Tm3Pd4Ge4 (space group Immm)
functional: r2SCAN
nearest neighbours (Pd–Ge): 2.54 Å
nearest neighbours (Tm–Ge): 2.97 Å

Eu2MnH6 (space group Fm-3m)
functional: r2SCAN
nearest neighbours (Mn–H): 1.67 Å
nearest neighbours (Eu–H): 2.58 Å

NiZn5 (space group Amm2)
functional: r2SCAN
nearest neighbours (Ni–Zn): 2.57 Å
nearest neighbours (Zn–Zn): 2.57 Å

ScMgIr2 (space group Fm-3m)
functional: r2SCAN
nearest neighbours (Mg–Ir): 2.73 Å
nearest neighbours (Sc–Ir): 2.73 Å

SrAuGa (space group P63/mmc)
functional: r2SCAN
nearest neighbours (Au–Ga): 2.61 Å
nearest neighbours (Sr–Au): 3.38 Å

Pd5CdAl4 (space group P4/mmm)
functional: r2SCAN
nearest neighbours (Pd–Al): 2.58 Å
nearest neighbours (Pd–Cd): 2.90 Å

CsZnPuCl6 (space group P312)
functional: r2SCAN+U
nearest neighbours (Zn–Cl): 2.48 Å
nearest neighbours (Pu–Cl): 2.74 Å
nearest neighbours (Cs–Cl): 3.49 Å

C2H6N8O3Pb (space group P21/c)
functional: r2SCAN+rVV10
nearest neighbours (O–H): 0.98 Å
nearest neighbours (N–N): 1.31 Å
nearest neighbours (C–N): 1.33 Å
nearest neighbours (Pb–O): 2.59 Å

K3LiZn2H8 (space group P-3m1)
functional: r2SCAN
nearest neighbours (Zn–H): 1.60 Å
nearest neighbours (Li–H): 2.10 Å
nearest neighbours (K–H): 2.61 Å

CoNi3Pd (space group P21/m)
functional: r2SCAN
nearest neighbours (Ni–Ni): 2.38 Å
nearest neighbours (Co–Ni): 2.40 Å
nearest neighbours (Pd–Pd): 2.55 Å

Hf2Pd3Cu2 (space group C2/m)
functional: r2SCAN
nearest neighbours (Cu–Cu): 2.64 Å
nearest neighbours (Pd–Cu): 2.68 Å
nearest neighbours (Hf–Pd): 2.71 Å

BaRh2SnP (space group I4mm)
functional: r2SCAN
nearest neighbours (Rh–P): 2.30 Å
nearest neighbours (Rh–Sn): 2.64 Å
nearest neighbours (Ba–P): 3.42 Å

ZrNi6Ga (space group P4/mmm)
functional: r2SCAN
nearest neighbours (Ni–Ga): 2.47 Å
nearest neighbours (Ni–Ni): 2.47 Å
nearest neighbours (Zr–Ni): 2.60 Å

V2FePt8 (space group C2/m)
functional: r2SCAN
nearest neighbours (V–Pt): 2.66 Å
nearest neighbours (Fe–Pt): 2.70 Å

Sr8PtAu2 (space group C2/m)
functional: r2SCAN
nearest neighbours (Sr–Pt): 2.96 Å
nearest neighbours (Sr–Au): 3.16 Å

SrAuF6 (space group C2/m)
functional: r2SCAN
nearest neighbours (Au–F): 1.91 Å
nearest neighbours (Sr–F): 2.53 Å